Compound; Case; Functional; Remark; Result
fluorine-passivated Si(100)-2×1 surface with one fluorine atom on each dimer atom; "etch step (*Si)2(*SiF)SiF + F2(g) → (*Si)(*SiF)SiF2 + *SiF (F2 breaking the Si-Si back bond; biaxially strained by -2%), cell area 1.14 nm²"; RPBE//r²SCAN+rVV10; not checked against measurements; energy change on forming the product from the separated reactants -6.00 eV
amorphous SiOCN (hydrogen content 11 at.%, cell composition Si40O40N18C10H14); reaction Si-N + CH3OH → Si-OCH3 + H-N of one molecule with one Si-N bond, one typical scissile bond of 1.78 Å, first coordination shell of the attacked Si: 1 O, 2 N, 1 C, of the leaving N: 3 Si at 109° and 126° from the bond; PBE0-D3(BJ) on r²SCAN+rVV10 geometries; "the same calculation in r2SCAN+rVV10 missed its lab check on reaction energies; the glass is a bond-switching model; the attacked bond doesn't fully break"; energy of reaction from the separated gas molecule and glass, negative when energetically favored 1.53 eV
the reaction TiCl4* + H* → TiCl3* + HCl* on Si/Ti-terminated Ti5Si3(0001); -; optB88-vdW//rev-vdW-DF2; "this method puts whole depositions too far uphill; the program warned about an electronic state"; ΔE_rxn (species adsorbed separately) 1.50 eV
CH3CHC* → CH2CHC* + H* on the Sc/Si-terminated ScSi(010) surface (lattice constants c < a < b); -; rev-vdW-DF2; not checked against measurements; ΔE_rxn (species adsorbed separately) 0.00 eV